{"formula": "monoclinic TlAgS", "sg": "P2₁/m", "xc": "HSE06 hybrid DFT", "calculated least direct gap [eV]": 1.62}
{"formula": "K5Na7O6", "sg": "P1", "xc": "r2SCAN meta-GGA", "density [g/cm³]": 2.41, "energy above competing phases [meV/atom]": 49, "cohesive energy [eV/atom]": 2.83}
{"formula": "PrAs", "sg": "P4/mmm", "xc": "r2SCAN+rVV10", "remark": "4f moments left out", "magnetic moment [μB per atom]": 0.0}
{"formula": "Ca4PdO6", "sg": "R-3c", "xc": "r2SCAN meta-GGA", "magnetic moment [μB per atom]": 0.0}